At the r²SCAN+rVV10 level, RbBi2F7 in C2 shows a volume of 16.5 Å³/atom.

At the DFT-HSE06 level, Br4 Co1 Cu1 Se2 in #5 shows a calculated least direct gap of 1.24 eV.